DFT results

crystal & space group & system & functional & remark & result \\
\hline
an extra Cu atom in amorphous Si3N4 & - & charge -1, mean over cells' lowest sites & r2SCAN & this method missed its lab check; a learned potential made the glass; the guest binds to a flaw of the glass in some cells & NN distance around Cu 2.02 Å \\
Cu_i in amorphous MgAl$_{2}$O$_{4}$ & - & charge state +2, averaged over the lowest-energy site in each cell & r2SCAN & this method missed its lab check; a learned potential made the glass & NN distance around Cu 1.95 Å \\
extra copper atom in amorphous hydrogenated silicon carbide (a-SiC:H) with H content of 42% & - & charge state 0, averaged over the lowest-energy site in each cell & r2SCAN & this method missed its lab check; the glass is a bond-switching model & NN distance around Cu 1.74 Å \\
Cu_i in amorphous Si$_{2}$N$_{2}$O & - & charge state 0, averaged over the lowest-energy site in each cell & r2SCAN & this method missed its lab check; a learned potential made the glass; charge or spin leaves the guest in some cells; an electronic state is unsure; the guest binds to a flaw of the glass in some cells & NN distance around Cu 1.99 Å \\
Cu_i in amorphous CaMgSi$_{2}$O$_{6}$ & - & charge state +1, averaged over the lowest-energy site in each cell & r2SCAN & this method missed its lab check; a learned potential made the glass & NN distance around Cu 1.83 Å \\
Cu_i in amorphous Zr$_{2}$Al$_{2}$O$_{7}$ & - & charge state +1, averaged over the lowest-energy site in each cell & r2SCAN & this method missed its lab check; a learned potential made the glass & NN distance around Cu 1.87 Å \\
additional Cu atom in carbon-doped oxide (SiCOH) with one methyl per Si atom & - & charge state 0, averaged over the lowest-energy site in each cell & r2SCAN & this method missed its lab check; the glass is a bond-switching model & NN distance around Cu 1.53 Å \\
zirconium & P6$_{3}$/mmc, #194 & copper on a zirconium site at an I2-type (0001) stacking fault & r2SCAN & - & nearest-neighbour distance of Cu at the site closest to the fault plane 3.102 Å; Cu nearest-neighbour distance far from the fault plane 3.092 Å; defect relaxation volume away from the fault, in the bulk-like region -13.0 Å³ \\
silicon carbide & P6$_{3}$mc, #186 & substitutional Cu on the Si site at the C core of the basal 30° Shockley partial dislocation, 4H polytype, Burgers vector 1/3⟨1-100⟩, line along ⟨11-20⟩, glide plane (0001), core structure: glide set, with its core atoms paired along the line, one defect per 12.3 Å of line & r2SCAN & - & shortest bond length of Cu at the dislocation core in the -1 charge state 2.01 Å; q_Löwdin(Cu) at the dislocation core, defect charge q = -1 1.05 e; distance of the lowest-energy site from the dislocation core centre, charge state -1 1.5 Å; excess Voronoi volume, in the undecorated dislocation core, of the lowest-energy site for defect charge -1 11.6 % \\
Cu_i in amorphous Y$_{2}$O$_{3}$ & - & charge state +1, averaged over the lowest-energy site in each cell & r2SCAN & this method missed its lab check; a learned potential made the glass & NN distance around Cu 1.81 Å \\
cobalt & P6$_{3}$/mmc, #194 & Cu_Co at an edge ⟨a⟩ dislocation with a prismatic glide plane, Burgers vector b = 1/3⟨11-20⟩, dislocation line ∥ [0001], glide plane (1$\bar{1}$00), defect spacing along the line 8.2 Å & RPBE & - & shortest bond length of Cu at the dislocation core 2.47 Å; Löwdin charge on Cu at the dislocation core 0.36 e; m$_{Hirshfeld}$(Cu) at the dislocation core 0.06 μB; separation between the most favourable binding site and the centre of the dislocation core 1.3 Å; excess Voronoi volume of the lowest-energy site, evaluated in the undecorated dislocation core 18.3 % \\
tungsten & Im$\bar{3}$m, #229 & copper replacing tungsten at the pure edge (1/2)⟨111⟩ dislocation, b = 1/2⟨111⟩, line direction ⟨112⟩, slip plane (110), defect spacing of 7.7 Å along the line & PBEsol & - & shortest bond length of Cu at the dislocation core 2.45 Å; Löwdin charge on Cu at the dislocation core 0.66 e; separation between the most favourable binding site and the centre of the dislocation core 1.0 Å; excess Voronoi volume of the lowest-energy site, evaluated in the undecorated dislocation core -2.8 % \\